An O atom (neighbours In at 2.14 Å (which has 6 O), In at 2.15 Å (5 O), In at 2.15 Å (6 O), In at 2.17 Å (6 O)) in amorphous ternary oxide containing indium and zinc in a mole ratio of 5 to 1 (defect-free, quenched sample 7, rearranged to a lower form, 1 eV broadening, energy scale calibrated to ZnO's measured peak) was studied in LAK with a full core hole on r2SCAN geometries (remark: such values missed their lab check; a learned potential made the glass), where its rising-edge energy at 0.25 Mb in the O K-edge absorption spectrum equals 531.89 eV, its O K-edge XAS intensity-weighted average energy (IWAE, 528–548 eV) equals 538.66 eV, its photon energy of the 1st of 4 absorption maxima at the oxygen K edge equals 533.4 eV, its energy position of oxygen K-edge XANES peak 2 of 4 equals 535.8 eV, its position of the 3rd of 4 oxygen K-edge X-ray absorption peaks equals 538.8 eV and its X-ray absorption peak energy Ep (O K edge, 4th of 4 peaks) equals 543.9 eV.
Within LAK with a full core hole on r2SCAN geometries, an O atom (of a hydroxyl; neighbours Ga at 1.90 Å (which has 4 O), Ga at 1.94 Å (4 O); H at 0.979 Å; 0.98 Å from the defect) at interstitial H (charge +1; as a hydroxyl; nearest metals Ga at 2.4 Å, Ga at 2.4 Å, Ga at 3.0 Å, Ga at 3.1 Å and In at 3.4 Å) in amorphous ternary oxide containing indium and gallium in a mole ratio of 1 to 2 (1 eV broadening, energy scale calibrated to ZnO's measured peak) (remark: such values missed their lab check; a learned potential made the glass) is found to have a rising-edge energy at 0.25 Mb in the O K-edge absorption spectrum of 534.59 eV, an O K-edge XAS intensity-weighted average energy (IWAE, 528–548 eV) of 539.36 eV, a photon energy of the 1st of 2 absorption maxima at the oxygen K edge of 536.8 eV and an energy position of oxygen K-edge XANES peak 2 of 2 of 544.0 eV.
An O atom (neighbours Zn at 1.90 Å (which has 4 O), Zn at 1.94 Å (4 O), Zn at 1.98 Å (4 O), Zn at 1.98 Å (4 O)) in amorphous ternary oxide containing indium and zinc in a mole ratio of 1 to 2 (defect-free, quenched sample 5, 1 eV broadening, energy scale calibrated to ZnO's measured peak) was studied in LAK with a full core hole on r2SCAN geometries (remark: such values missed their lab check; a learned potential made the glass), where its rising-edge energy at 0.25 Mb in the O K-edge absorption spectrum equals 532.20 eV, its O K-edge XAS intensity-weighted average energy (IWAE, 528–548 eV) equals 538.54 eV and its oxygen K-shell absorption peak energy Ep (only peak) equals 536.9 eV.
Within LAK with a full core hole on r2SCAN geometries, an O atom (neighbours Ga at 1.83 Å (which has 4 O), In at 1.99 Å (4 O), Zn at 2.04 Å (4 O); 2.85 Å from the defect) at an O vacancy (charge 0; the missing O was bonded to 2 In and 1 Zn; nearest metals In at 1.8 Å, Zn at 2.1 Å, In at 2.5 Å, Ga at 3.1 Å and Ga at 3.6 Å) in low-density non-crystalline InGaZnO₄ (mass density 5.24 g/cm³) (1 eV broadening, energy scale calibrated to ZnO's measured peak) (remark: such values missed their lab check; a learned potential made the glass) is found to have a rising-edge energy at 0.25 Mb in the O K-edge absorption spectrum of 530.59 eV, an O K-edge XAS intensity-weighted average energy (IWAE, 528–548 eV) of 538.40 eV, a photon energy of the 1st of 4 absorption maxima at the oxygen K edge of 531.1 eV, an energy position of oxygen K-edge XANES peak 2 of 4 of 534.9 eV, a position of the 3rd of 4 oxygen K-edge X-ray absorption peaks of 538.9 eV and a X-ray absorption peak energy Ep (O K edge, 4th of 4 peaks) of 541.1 eV.
A hydroxyl's O at interstitial H (charge +1) in amorphous ternary oxide containing indium and zinc in a mole ratio of 1 to 1 was studied in r2SCAN with a full core hole (remark: such values missed their lab check; a learned potential made the glass; some sites aren't minima in HSE06; some sites include a lasting rearrangement of the glass), where its photon energy at which the O K-edge cross-section first reaches 0.25 Mb, averaged over the 6 sites bonded to 1 In and 2 Zn (1 eV broadening, calibrated to the measured ZnO peak) equals 533.49 eV, its arithmetic mean of the oxygen K-edge onsets of the 4 sites whose bonding environment is 3 Zn (defined at 0.25 Mb, 1 eV spectral broadening, energy axis calibrated with the measured ZnO peak) equals 533.48 eV, its spectral center of mass of the oxygen K-edge XAS within 528–548 eV, after 1 eV broadening and alignment to the measured ZnO peak, mean over 28 sites equals 539.33 eV, its O K-edge XANES centroid energy (min. of 28 sites, range 528–548 eV, broadening 1 eV, calibrated to the expt. ZnO peak) equals 538.77 eV, its normalized first moment of the O K-edge XAS over 528–548 eV (1 eV broadening, energy axis aligned to the experimental ZnO peak, highest of 28 sites) equals 539.68 eV and its 1σ of the O K-edge XANES centroid (N = 28 sites) equals 0.23 eV.
Within LAK with a full core hole on r2SCAN geometries, an O atom (neighbours Ga at 1.84 Å (which has 5 O), Ga at 1.96 Å (5 O), Ga at 1.98 Å (5 O), Ga at 2.21 Å (5 O)) in amorphous ternary oxide containing indium and gallium in a mole ratio of 1 to 5 (defect-free, quenched sample 8, 1 eV broadening, energy scale calibrated to ZnO's measured peak) (remark: such values missed their lab check; a learned potential made the glass) is found to have a rising-edge energy at 0.25 Mb in the O K-edge absorption spectrum of 532.91 eV, an O K-edge XAS intensity-weighted average energy (IWAE, 528–548 eV) of 539.35 eV, a photon energy of the 1st of 3 absorption maxima at the oxygen K edge of 534.5 eV, an energy position of oxygen K-edge XANES peak 2 of 3 of 539.7 eV and a position of the 3rd of 3 oxygen K-edge X-ray absorption peaks of 541.9 eV.
An O atom (neighbours Ga at 1.91 Å (which has 5 O), In at 2.06 Å (5 O), In at 2.15 Å (5 O); 3.54 Å from the defect) at an O vacancy (charge 0; the missing O was bonded to 1 In, 2 Ga and 1 Zn; nearest metals Ga at 1.5 Å, Zn at 1.8 Å, In at 2.3 Å, Ga at 2.8 Å and Zn at 3.1 Å) in a-InGaZnO (In:Ga:Zn = 1:4:1) (1 eV broadening, energy scale calibrated to ZnO's measured peak) was studied in LAK with a full core hole on r2SCAN geometries (remark: such values missed their lab check; a learned potential made the glass), where its rising-edge energy at 0.25 Mb in the O K-edge absorption spectrum equals 531.35 eV, its O K-edge XAS intensity-weighted average energy (IWAE, 528–548 eV) equals 538.97 eV, its photon energy of the 1st of 2 absorption maxima at the oxygen K edge equals 532.7 eV and its energy position of oxygen K-edge XANES peak 2 of 2 equals 540.3 eV.
Within r2SCAN with half a core hole, an O atom (neighbours Ga at 1.90 Å (which has 3 O), Zn at 1.94 Å (4 O), In at 2.13 Å (5 O); 1.94 Å from the defect) at an O vacancy (charge 0; the missing O was bonded to 2 In, 1 Ga and 1 Zn; nearest metals Ga at 1.6 Å, In at 1.7 Å, Zn at 2.1 Å, In at 2.5 Å and In at 3.5 Å) in a-InGaZnO (In:Ga:Zn = 2:3:1) (1 eV broadening, energy scale calibrated to ZnO's measured peak) (remark: such values missed their lab check; a learned potential made the glass) is found to have a rising-edge energy at 0.25 Mb in the O K-edge absorption spectrum of 531.19 eV, an O K-edge XAS intensity-weighted average energy (IWAE, 528–548 eV) of 538.26 eV, a photon energy of the 1st of 4 absorption maxima at the oxygen K edge of 533.1 eV, an energy position of oxygen K-edge XANES peak 2 of 4 of 535.7 eV, a position of the 3rd of 4 oxygen K-edge X-ray absorption peaks of 540.0 eV and a X-ray absorption peak energy Ep (O K edge, 4th of 4 peaks) of 545.5 eV.
An O atom (neighbours Ga at 1.88 Å (which has 4 O), Ga at 1.90 Å (5 O), Zn at 1.96 Å (4 O)) in a-InGaZnO (In:Ga:Zn = 2:1:3) (defect-free, quenched sample 3, 1 eV broadening, energy scale calibrated to ZnO's measured peak) was studied in r2SCAN with half a core hole (remark: such values missed their lab check; a learned potential made the glass), where its rising-edge energy at 0.25 Mb in the O K-edge absorption spectrum equals 532.16 eV, its O K-edge XAS intensity-weighted average energy (IWAE, 528–548 eV) equals 539.18 eV, its photon energy of the 1st of 2 absorption maxima at the oxygen K edge equals 534.7 eV and its energy position of oxygen K-edge XANES peak 2 of 2 equals 539.2 eV.
Within r2SCAN with half a core hole, an O atom (of a hydroxyl; neighbours Ga at 1.88 Å (which has 4 O), Ga at 1.88 Å (4 O); H at 1.015 Å; 1.01 Å from the defect) at interstitial H (charge +1; as a hydroxyl; nearest metals Ga at 2.4 Å, Ga at 2.6 Å, Zn at 2.6 Å, Ga at 2.6 Å and Zn at 3.2 Å) in amorphous ternary oxide containing gallium and zinc in a mole ratio of 2 to 1 (1 eV broadening, energy scale calibrated to ZnO's measured peak) (remark: such values missed their lab check; a learned potential made the glass) is found to have a rising-edge energy at 0.25 Mb in the O K-edge absorption spectrum of 534.61 eV, an O K-edge XAS intensity-weighted average energy (IWAE, 528–548 eV) of 540.59 eV, a photon energy of the 1st of 2 absorption maxima at the oxygen K edge of 538.3 eV and an energy position of oxygen K-edge XANES peak 2 of 2 of 540.5 eV.
An O atom (neighbours Ga at 1.84 Å (which has 4 O), In at 2.04 Å (6 O), In at 2.28 Å (6 O)) in a-InGaZnO (In:Ga:Zn = 3:2:1) (defect-free, quenched sample 1, 1 eV broadening, energy scale calibrated to ZnO's measured peak) was studied in r2SCAN with half a core hole (remark: such values missed their lab check; a learned potential made the glass), where its rising-edge energy at 0.25 Mb in the O K-edge absorption spectrum equals 531.75 eV, its O K-edge XAS intensity-weighted average energy (IWAE, 528–548 eV) equals 538.50 eV, its photon energy of the 1st of 2 absorption maxima at the oxygen K edge equals 534.1 eV and its energy position of oxygen K-edge XANES peak 2 of 2 equals 538.2 eV.
Within LAK with a full core hole on r2SCAN geometries, an O atom (of a hydroxyl; neighbours Ga at 1.90 Å (which has 4 O), Zn at 2.19 Å (4 O), Zn at 2.41 Å (4 O); H at 0.991 Å; 0.99 Å from the defect) at interstitial H (charge +1; as a hydroxyl; nearest metals Zn at 2.4 Å, Ga at 2.5 Å, Zn at 2.6 Å, Zn at 2.6 Å and Zn at 2.8 Å) in amorphous ternary oxide containing gallium and zinc in a mole ratio of 1 to 5 (1 eV broadening, energy scale calibrated to ZnO's measured peak) (remark: such values missed their lab check; a learned potential made the glass; includes a lasting rearrangement of the glass) is found to have a rising-edge energy at 0.25 Mb in the O K-edge absorption spectrum of 533.50 eV, an O K-edge XAS intensity-weighted average energy (IWAE, 528–548 eV) of 539.29 eV, a photon energy of the 1st of 2 absorption maxima at the oxygen K edge of 537.2 eV and an energy position of oxygen K-edge XANES peak 2 of 2 of 546.3 eV.